First-principles data

Compound  Case  Functional  Vertical rise of the escaping fragment at 62.62 fs [Å]  Vertical rise of the escaping fragment at 72.15 fs [Å]  Vertical rise of the escaping fragment at 140.83 fs [Å]
slab of Si(100)-(2×1) with each dimer atom capped by one H and 3.4 caps per nm² subsequently exchanged for I  recoil ejection of SiI from the surface, kick along the outward normal to the group SiI as a whole, which has 3 Si-Si bonds to the surface and whose Si lies 2.27 Å below the highest atom, 1.18 nm² cell at 0 K, one trajectory after a recoil of 31.27 eV, the departing fragment being the kicked atoms with any ligands that hung on them, less any that have broken away  r2SCAN molecular dynamics  3.55  4.04  4.54